First-principles data

Q: What does DFT-HSE06 give for AsGaLa₂Pd₂ [P-6m2, No. 187]?
A: The calculated band gap is 0.0 eV.

Q: What does DFT-HSE06 give for ScIn2S4Br [C2/m] (on the lattice of ScBi2S4Br)?
A: The calculated band gap is 1.2 eV.